compound & theory & remark & ΔE$_{seg}$ (reference: most stable solute site in bulk Cu, negative = segregation favored) [eV] \\
\hline
S diffusion along the fcc Cu Σ3[1$\bar{1}$0](111) STGB & GGA-PBEsol & the same calculation in r2SCAN missed its lab check & -0.01 \\